Q: What does DFT (r2SCAN) give for a Ga atom (bonded to 4 O at 1.79 to 1.90 Å) (the higher in coupling of 2 such) in amorphous InGaZnO4 of low density (5.24 g/cm³) (defect-free, quenched sample 3) (remark: such values missed their lab check; a learned potential made the glass)?
A: The ⁷¹Ga quadrupole coupling C_Q (eQV_zz/h) is 15.0 MHz and the η (EFG) is 0.44.